Simulation summary

With DFT-PBEsol, we obtain for AlGa3Ge2O10 (Cm) an energy relative to the composition-weighted average of Ga₂GeO₅ and Al₂GeO₅ in their Cmcm forms of 4.13 meV per atom.
Calculations on the (110) surface of CoPdAs6 (C2/m) (8.9 Å film) with DFT-PBEsol yield a workfunction of 4.8 eV.
With MACE-MPA-0 (machine-learned potential), we obtain for V₇Co₆(101̄1) (R3̄m) (4.0 Å thick film) an E_surf of 2.7 J/m².
Calculations on the (010) surface of Ag3GaAl2 (Pmmn) (8.7 Å film) with DFT (LDA) (remark: doubtful: it includes the strain energy of another functional's geometry) yield an E_surf of 1.1 J/m².
Calculations on TaZn₂ (P6₃/mmc) with DFT (r2SCAN) yield a cell length a of 5.008 Å and a c-axis lattice parameter of 8.036 Å. Measurements on TaZn2 (P63/mmc) find a = 5.07, c = 8.21 Å (MgZn2 type (C14)).
Calculations on BaMnP₂S₈(101̄0) (P3̄) (10.0 Å thick film) with DFT (r2SCAN) yield an ionisation energy of 6.1 eV.
Calculations on substitutional antimony on the germanium site (SbGe) (4-fold site) in Ti₂IrGe₂ (C2/m) (substitution level 1/12) with DFT (r2SCAN) yield a density of states within about 0.4 eV of the Fermi energy of 0.590 states/eV per atom.
With MACE-MPA-0 (machine-learned potential), we obtain for MnAlSi (P4/nmm) a cell volume per atom of 14 Å3/atom.
Calculations on FeCo₂SiGe (Pmma) with DFT-PBEsol yield a calculated bandgap energy of 0.0 eV.
With DFT (LDA), we obtain for BaCaIrGa(112̄0) (R3m) (8.6 Å thick film) a workfunction of 2.3 eV.
Calculations on Si substituting for C in a sheet of Nb2CSe2 (1 in 9) with DFT (r2SCAN) yield a cell length a of 3.377 Å, a height difference Δz between the highest and lowest atoms of 5.989 Å, an average bond length at the dopant site (6 nearest neighbors) of 2.499 Å and a per-atom area change ΔA/A0 of 2.552 %.
Calculations on substitutional magnesium on the zinc site (MgZn) in ZnAl (P4/mmm) (substitution level 1/16) with hybrid DFT (HSE06) yield a substitutional energy of 0.0 eV.
Calculations on NdBiSbO4I (I4/mmm) with hybrid DFT (HSE06) yield a maximum site-projected spin moment of 2.829 μB.
With DFT-PBEsol, we obtain for Co₂WSi₂(100) (I4/mmm) (3.5 Å thick film) a magnetization M of 0.3 μB per atom.
With PET-MAD-S 1.6 (machine-learned potential), we obtain for RbHgF₂Br (P2₁/m) a bulk modulus B0 of 13 GPa.
Calculations on MgPd₆Ag₅(010) (Cmmm) (6.0 Å thick film) with EAM (force field) yield an E_surf of 1.3 J/m².